Calculated properties

| compound | space group | case | functional | remark | result |
|---|---|---|---|---|---|
| reaction Ni(CH2CHCH)(Cp)* → Ni(Cp)* + CH2CHCH* on Al/Ni-terminated NiAl(110) | - | - | RPBE//rev-vdW-DF2 | - | activation energy from the adsorbed reactant 0.13 eV |
| m-HfO2(010) between two W(110) contacts (5.6 extra O/nm²) | - | O atom (bonded to 1 Al at 2.00 Å, 2 W at 2.12 to 2.33 Å and 1 Hf at 2.28 Å; bonded to the added Al; 1.8 Å into the monoclinic HfO2(010) from the electrode's outer plane) at Al on Hf's site (3.0 Å into the monoclinic HfO2(010) from the electrode's outer plane) in a stack | r2SCAN ΔSCF | atoms' shifts narrowly missed their lab check; one small model of the interface; the shift's zero is unsure by a few tenths of an eV | O 1s CLS vs. the average BE 3–5.5 Å from the metal in defect-free m-HfO2(010) -0.53 eV |
| EtOH adsorbed on dried amorphous SiO2, with strained, exposed Si and 1.4 free OH per nm² | - | coverage 0.69 per nm², intact | r2SCAN+rVV10 | one small patch, and a learned potential made the glass; the surface is metastable, as it has a lower form | Q_Bader(adsorbate), net 0.03 e; ΔE_vac on adsorption -0.89 eV |
| the gas-phase dissociation C5F12 → n-C3F7 + C2F5 | - | parent molecule: perfluoropentane | PBE0-D3(BJ)//ωB97X-D3(BJ) | not checked against measurements | bond dissociation energy (BDE) at 0 K 3.34 eV |
| zinc-blende GaAs | F-43m | vacancy of As, charge 0, spin 1/2, about Cs symmetry, nucleus: As with 4 Ga at 2.45 to 2.49 Å, 2.49 Å from the atom with the most spin | DD-PBE0 on HSE06 geometries | this charge is never the stable one | ⁷⁵As nuclear quadrupole coupling constant 24.3 MHz; Voronoi atomic spin population ρ 0.050 electrons |
| diamond cubic Si | Fd-3m | W on Si's site, neutral, 2 unpaired electrons | r2SCAN + T-matrix and Boltzmann transport | this method missed its lab check; leaves out scattering by the defect's spin or reorientation | n_defect for a 10% reduction in κ_L at room temperature 1.6e+18 per cm³; n_defect for a 50% reduction in κ_L at room temperature 3.8e+19 per cm³ |
| 3C-SiC | - | phosphorus incorporated on the carbon sublattice, charge +1, no free-carrier scattering, 1e20 defects/cm³ | PBEsol (partly with r2SCAN force constants) + T-matrix and Boltzmann transport | the same calculation in r2SCAN missed its lab check on dopants that give free carriers; the defect's scattering is probably a little low; may not be converged in the phonon mesh | lattice thermal conductivity reduction at room temperature 38 %; thermal resistivity increment ΔW (300 K) 1.3 m K/kW |
| isolated system of one neutral hydrogen atom and one neutral boron atom | - | lowest electronic state found, head-on collision, by centre-of-mass energy | scalar-relativistic LDA | not checked against measurements | closest-approach distance at 1 eV 0.781 Å; closest-approach distance at 3 eV 0.728 Å; closest-approach distance at 10 eV 0.611 Å; closest-approach distance at 30 eV 0.4547 Å; closest-approach distance at 100 eV 0.2663 Å; closest-approach distance at 300 eV 0.1335 Å |
| monoclinic (P21/c) ZrO2 with La on 6.25% of the cation sites and H on 3.12% of the anion sites | - | stress-free, one quasi-random Zr30La2O62H2 cell | DFT-LDA | not checked against measurements | orientationally averaged ε_∞ 5.31 |
| cubic diamond (C) | - | substitutional sodium, charge +1, 2 unpaired electrons, no free-carrier scattering | r2SCAN + T-matrix and Boltzmann transport | this method missed its lab check on dopants that give free carriers; leaves out scattering by the defect's spin or reorientation; rough, as its spin state depends on the k-points | phonon thermal conductivity at room temperature and a defect density of 1 × 10¹⁷ cm⁻³ 2320 W/(m·K); lattice thermal conductivity at room temperature for a defect concentration of 1 × 10¹⁸ cm⁻³ 2170 W/(m·K); κ_lat(300 K) at a defect concentration of 1×10¹⁹ cm⁻³ 1530 W/(m·K); κ_L at room temperature with 1 × 10²⁰ defects/cm³ 561 W/(m·K) |
| non-crystalline Si3N4 with 4.3 surface NH2 and 4.3 surface NH per square nanometer | - | pentakis(dimethylamido)tantalum adsorbed, 1.16 nm² cell | transition-state theory on r2SCAN+rVV10 | not checked against measurements; one patch of a glass that a learned potential made; the slab has a lower form | molecular desorption activation energy from the local Arrhenius slope at 250 °C 0.94 eV; base-10 logarithm of the Arrhenius A factor for non-dissociative desorption in s⁻¹ at 250 °C 19.0; log10 of the first-order rate constant for molecular desorption in s⁻¹ at 150 °C 7.8; log10 of the first-order rate constant for molecular desorption in s⁻¹ at 250 °C 10.0; log10 of the first-order rate constant for molecular desorption in s⁻¹ at 350 °C 11.4; log10 of the first-order rate constant for molecular desorption in s⁻¹ at 450 °C 12.4 |
| MgCu2-type BaPd2 | - | r2SCAN structure | r2SCAN + Boltzmann transport with a constant mean free path | this method missed its lab check; the mean Hall coefficient's sign depends on the scattering that is assumed | ordinary R_H at 295 K (low-field limit, negative if electron-like) -35.2 ×10⁻¹⁰ m³/C |